Calculated properties

Calculations on Sc2AsTe (space group R-3m, rhombohedral) with r2SCAN yield a calculated density of 5.295 g/cm3, a mean NN distance of 2.777 Å, an a of 3.982 Å, a lattice constant c of 20.04 Å and an avg. NN distance at the Te site (6 neighbors) of 2.990 Å.